triclinic Ga4TeS3H4 [P1, #1]
functional: r²SCAN+D3(BJ)
formation enthalpy: -0.45 eV atom⁻¹

monoclinic SrCaBi3 [C2/c, #15]
functional: MACE-MPA-0 (machine-learned potential)
formation enthalpy: -0.66 eV atom⁻¹